Simulation summary

Compound; Symmetry; System; Method; Remark; Result; measured
K2PtO2; I4/mmm; -; HSE06; -; calculated smallest direct gap 2.41 eV; -
BaWS4; I41/a; -; r²SCAN; -; E_f -1.22 eV/atom; -
TiIrP; F-43m; (110)-oriented surface; r²SCAN; -; WF 3.95 eV; -
Y2MgO2Se2; R-3m; -; HSE06; -; calculated smallest direct gap 3.69 eV; -
sulvanite-type copper vanadium selenide; -; -; r²SCAN; -; net spin moment 0.00 μB per atom; -
Rb2Li4O3; I4/mmm; -; G0W0 with spin-orbit coupling; -; calculated band-gap energy 3.99 eV; -
Ti2ZnN; Cmcm; -; r²SCAN; -; cell volume per atom 12.6 A^3/atom; -
Zr2NbSi2; Cmmm; -; r²SCAN; -; net spin moment 0.00 μB per atom; -
tetradymite-type Bi2TeSe2; -; -; r2SCAN+D4; -; E_f -0.35 eV/atom; formation enthalpy = -128 kJ/mol, or -0.265 eV/atom
Ti3Ta18Nb3Hg5Cd; Cmm2; -; r²SCAN; -; "decomposition energy ΔEd (compound minus competing phases) 57 meV per atom; electronic DOS g(EF) 0.99 per eV per atom"; -
RbY3Hf2O9; P21/m; -; r2SCAN+rVV10; -; cell volume per atom 14.0 A^3/atom; -
AgIn5Te4Se4; P-42m; -; HSE06; -; calculated band-gap energy 0.72 eV; -
SmTlSi; Cmcm; -; r2SCAN+rVV10; 4f moments left out; net spin moment 0.00 μB per atom; -
HfZnGa5; P4/mmm; -; r²SCAN; -; "D_calc 8.07 g cm⁻³; decomposition energy ΔEd (compound minus competing phases) 145 meV per atom; cohesive energy Ec 3.24 eV/atom; electronic DOS g(EF) 0.31 per eV per atom"; -
ZrIr; Pmma; (001)-oriented surface; r²SCAN; -; surface energy γ 1.72 J/m^2; -
Nd8O9Se3; P21/m; -; HSE06; 4f levels left out; calculated band-gap energy 3.56 eV; -
CsScTe2; I-42d; -; r²SCAN; -; cell volume per atom 46.0 A^3/atom; -
MoTeO6; C2/c; -; r2SCAN+U; -; net spin moment 0.00 μB per atom; -
Cu16Zn8ThGe7S32; P-42m; -; r²SCAN; -; net spin moment 0.00 μB per atom; -
LiPd2Si; Fm-3m; -; r²SCAN; -; E_f -0.68 eV/atom; -
Zr10C9; C2/c; (11-1)-oriented surface; r²SCAN; -; surface energy γ 2.22 J/m^2; -
HfNF; P4/mmm; -; r2SCAN+rVV10; -; E_f -2.76 eV/atom; -
Nb2Rh9Te2; I4mm; -; r²SCAN; -; cell volume per atom 16.5 A^3/atom; -
Hf3S4; Cmmm; -; r²SCAN; -; "shear modulus 54 GPa; Young modulus 140 GPa"; -
Ti4Ge3; I-43d; -; PBEsol; -; "shear modulus 80 GPa; Young modulus 202 GPa"; -
NaNbTe2; P21/m; (111) surface; r2SCAN+rVV10; -; surface energy γ 0.49 J/m^2; -
CuSi2O5; Pnma; -; r2SCAN+U+rVV10; -; cell volume per atom 11.6 A^3/atom; -
Ba2BiI; C2/c; -; r2SCAN+rVV10; -; cell volume per atom 45.8 A^3/atom; -
Rh8Cu3; R-3m; -; r²SCAN; -; "shear modulus 120 GPa; Young modulus 310 GPa"; -
HfZrAs; I4/mmm; -; r²SCAN; -; E_f -0.92 eV/atom; -
Na2CaAl2SiO4(PO4)2; Ibca; -; r²SCAN; -; "D_calc 3.51 g cm⁻³; decomposition energy ΔEd (compound minus competing phases) 40 meV per atom; cohesive energy Ec 5.72 eV/atom"; -
La4C3; I-43d; -; HSE06; -; calculated band-gap energy 0.60 eV; -